RbNaSe (No. 129) by r2SCAN + SOC -> r²SCAN energy gap with spin-orbit interaction 2.53 eV
HfSnS3 (No. 11) by r2SCAN + SOC -> r²SCAN energy gap with spin-orbit interaction 0.58 eV
Ac2Ta2O7Cl2 (No. 12) by r2SCAN + SOC -> r²SCAN energy gap with spin-orbit interaction 3.36 eV
NaAgCdSe2 (No. 156) by r2SCAN + SOC -> r²SCAN energy gap with spin-orbit interaction 0.26 eV
C10H13NO5 (No. 2) by r2SCAN + SOC -> r²SCAN energy gap with spin-orbit interaction 2.71 eV
NaCuMgS2 (No. 13) by r2SCAN + SOC -> r²SCAN energy gap with spin-orbit interaction 2.76 eV
KCdIrCl6 (No. 149) by r2SCAN + SOC -> r²SCAN energy gap with spin-orbit interaction 2.40 eV
InWO4Cl (C2/m) by r2SCAN + SOC -> r²SCAN energy gap with spin-orbit interaction 4.61 eV
C18H20N2S2 (No. 2) by r2SCAN + SOC -> r²SCAN energy gap with spin-orbit interaction 2.76 eV
BaCa(SeO4)2 (No. 148) by r2SCAN + SOC -> r²SCAN energy gap with spin-orbit interaction 4.79 eV
Ca3Cd4ZnO8 (No. 12) by r2SCAN + SOC -> r²SCAN energy gap with spin-orbit interaction 1.55 eV
FrRb2I3 (No. 164) by r2SCAN + SOC -> r²SCAN energy gap with spin-orbit interaction 4.02 eV
LaTaO4 (I41/a) by r2SCAN + SOC -> r²SCAN energy gap with spin-orbit interaction 5.17 eV
CaMgSn (No. 129) by r2SCAN + SOC -> r²SCAN energy gap with spin-orbit interaction 0.00 eV
Cs3Mo2O8H (No. 12) by r2SCAN + SOC -> r²SCAN energy gap with spin-orbit interaction 4.73 eV
Ag2PdCl4 (No. 64) by r2SCAN + SOC -> r²SCAN energy gap with spin-orbit interaction 1.12 eV